With HSE06, we obtain for MgSc2Te4 (R-3m, rhombohedral) a calculated bandgap energy of 1.59 eV.
With HSE06+D3, we obtain for RbW2O4F5 (P2/c, monoclinic) a calculated bandgap energy of 4.46 eV.
Calculations on Ba4Ta2S9 (C2/c, monoclinic) with G0W0 with spin-orbit coupling yield a calculated bandgap energy of 2.64 eV.
Calculations on Mg8Be8PbSn15P32 (I-4) with r2SCANh yield a calculated bandgap energy of 1.52 eV.
Calculations on La3WO6(BO3) (P63) with HSE06 yield a calculated bandgap energy of 4.86 eV.
With r2SCAN, we obtain for rubidium hexafluorohafnate (Rb2HfF6) (P-3m1, trigonal) a calculated bandgap energy of 8.18 eV.
With DD-RSH-CAM with spin-orbit coupling, we obtain for PbSn9O20 (P2/m, monoclinic) a calculated bandgap energy of 3.71 eV.
With HSE06, we obtain for CuHgInTe3 (Cm, monoclinic) a calculated bandgap energy of 0.55 eV.